HSE06 on r²SCAN geometries (VASP) gives Ge on Si's site at the coherent twin boundary on (111) in Si (silicon) in Fd$\bar{3}$m (defect charge of 0) (remark: not checked against measurements) a segregation energy (on the site nearest the fault plane, negative if bound) of -0.013 eV.
harmonic transition-state theory on RPBE//rev-vdW-DF2 predicts that the reaction SiF3I* → SiF2I* + F* on Ru/Si-terminated CsCl-type RuSi(110) (remark: only an estimate, as no saddle converged) has a log10 of the backward rate constant in s⁻¹ (300 °C, per site at unit coverages) of -6.5 and a log10 of the reaction probability per collision from the gas (300 °C) of -19.7.
HSE06 ΔSCF predicts that an Al atom (bonded to 5 O at 1.78 to 1.97 Å; 1.9 Å into the amorphous Al2O3 from the interface) in a stack of Al$_{2}$O$_{3}$-on-silicon system with (001) substrate orientation (remark: atoms' shifts narrowly missed their lab check; one small model of the interface; the frozen core made Al's shifts 12% off in test molecules) has a core-level Al 2p binding-energy shift (relative to the mean line inside the amorphous Al2O3) of -0.07 eV.
PBEsol ΔSCF on r²SCAN+rVV10 geometries gives a C atom (bonded to 2 H, C and Ga; one of 3 alike) of intact adsorbed GaEt3 on (0001)-oriented β-Si$_{3}$N$_{4}$ with surface concentrations of 6.0 × 10¹⁴ NH$_{2}$/cm² and 6.0 × 10¹⁴ NH/cm² (at a coverage of 0.67/nm²) (remark: not checked against measurements) a core-level C 1s binding-energy shift (relative to C bonded to 2 H, C and Ga in gaseous GaEt3) of -2.19 eV.
ωB97X-D3(BJ) gives the gas-phase reaction SiCl(CH3)3 + Si(OH)(OSiH3)3 → Si(CH3)3(OSi(OSiH3)3) + HCl (second reactant: a molecular model of a lone silanol; surface modeled: silica) a Si-O distance (new bond in the first product) of 1.66 Å, a Si-O Mayer bond order (new bond in the first product) of 1.03, a Hirshfeld charge on the Si at the reaction site in the first product of 0.46 e, a H-Cl distance (new bond in the second product) of 1.28 Å and a H-Cl Mayer bond order (new bond in the second product) of 0.99.
optB88-vdW//rev-vdW-DF2 gives CF$_{3}$C(O)CC(CF)O adsorbate on the aluminum-terminated (001) face of θ-CuAl$_{2}$ (remark: the same calculation in rev-vdW-DF2 missed its lab check; the surface itself rearranges; some starts fell apart, so it may be short-lived) a formation energy (against H2O(g), CH4(g), HF(g) and H2(g)) of 6.84 eV.
r²SCAN+rVV10 predicts that the reaction Si-O + H2O → Si-OH + H-O of one molecule with one Si-O bond in amorphous-phase CaMgSi$_{2}$O$_{6}$ (attack on Si with 4 O ligands, at one bond of length 1.61 Å selected for a low TS, leaving O attached to 1 Si and 3 Ca at 94°, 105° and 136° relative to the bond) (remark: a learned potential made the glass; other bonds change too; the highest of 2 saddles; the attacked bond doesn't fully break) has a zero-point correction to the transition-state energy (relative to the free gas and the empty glass) of 0.11 eV.
DD-PBE0 on HSE06 geometries gives Cu on Si's site in Si2N2O in Cmc21 (charge 0, spin 3/2, about C1 symmetry, nucleus: Si with 1 O at 1.61 Å and 3 N at 1.71 to 1.77 Å, 3.16 Å from the atom with the most spin) a net spin on the atom (in its Voronoi cell) of 0.003 electrons.
PBE0-D3(BJ)//ωB97X-D3(BJ) gives the gas-phase dissociation InMePh → InPh + CH3 (remark: not checked against measurements) a bond dissociation energy at 0 K of 1.07 eV.
rev-vdW-DF2 gives W-substitutional Ir in freestanding ML 2H-WS$_{2}$ a most stable charge with Fermi level in mid gap of 0.00 e.
transition-state theory on rev-vdW-DF2//r²SCAN+rVV10 predicts that the reaction Ru(tmm)(CO)3 → Ru(tmm)(CO)2* + CO (Ru(tmm)(CO)3 = tricarbonyl(trimethylenemethane)ruthenium) at a full inhibitor layer of HCOOH (bound by HCOOH + OH* → CHO2* + H2O; 1.4 per nm²), less one molecule per cell, on amorphous SiO$_{2}$ with a methylated surface, used as a model of SiOCH, having 2.8 Si-CH$_{3}$ and 1.4 OH per square nanometer (10 Pa gas pressure, 1.45 nm² cell) (remark: not checked against measurements; an unconfirmed saddle; one patch of a glass that a learned potential made; the slab may have a lower form; with estimated vibrations) has a Arrhenius activation energy of the reaction from the adsorbed state (250 °C) of 1.76 eV, a log10 of the rate constant of the reaction from the adsorbed state in s⁻¹ (250 °C) of -3.8, a log10 of the reverse rate constant in s⁻¹ (250 °C) of 9.9 and a log10 of the reaction probability per collision (250 °C) of -18.2.
transition-state theory on rev-vdW-DF2//r²SCAN+rVV10 (no better than guessing on published processes) gives the initial uptake of tricarbonyl(1,3-cyclohexadiene)ruthenium with no inhibitor on pristine Ru(0001) against a methylated amorphous SiO$_{2}$ model of SiOCH bearing 2.8 Si-CH$_{3}$ and 1.4 OH groups per nm² (P$_{prec}$ = 10 Pa) (remark: this method missed its lab check on sticking probabilities; first steps on ideal surfaces, not a film's selectivity; one patch of a glass that a learned potential made; the limits are for a further step that takes 1 s or no time; the slab may have a lower form; this approach missed its lab check on selectivity; uptake on Ru(0001) may be too high) a lower limit of log10 of the uptake rate on Ru(0001) over that on SiOCH (150 °C) of 15.1, a lower limit of log10 of the uptake rate on Ru(0001) over that on SiOCH (250 °C) of 13.5, a lower limit of log10 of the uptake rate on Ru(0001) over that on SiOCH (350 °C) of 12.4, a upper limit of log10 of the uptake rate on Ru(0001) over that on SiOCH (150 °C) of 17.6, a upper limit of log10 of the uptake rate on Ru(0001) over that on SiOCH (250 °C) of 15.3 and a upper limit of log10 of the uptake rate on Ru(0001) over that on SiOCH (350 °C) of 13.7.